compound; functional; remark; transition level above valence band (+1/0) [eV]; transition level below conduction band (+1/0) [eV]; transition level relative to the vacuum level (+1/0) [eV]; transition level above valence band (0/-1) [eV]; transition level below conduction band (0/-1) [eV]; transition level relative to the vacuum level (0/-1) [eV]
substitutional Y on the Se site in freestanding 2H-MoSe2 monolayer; r²SCAN+rVV10+SOC; such values missed their lab check; 0.24; 1.22; -5.24; 1.18; 0.28; -4.30